DFT results

compound; symmetry; system; theory; remark; ΔEf [eV]
TiZr₄Hf₃N₈; Cm; neutral hafnium monovacancy (site 3 of 3), 48-atom cell, from the pure elements; TM; doubtful: it includes the strain energy of another functional's geometry; 2.8
CoAuAgSn2; P3m1; neutral Au vacancy, 30-atom cell, from the pure elements; DFT (LDA); doubtful: it includes the strain energy of another functional's geometry; 0.9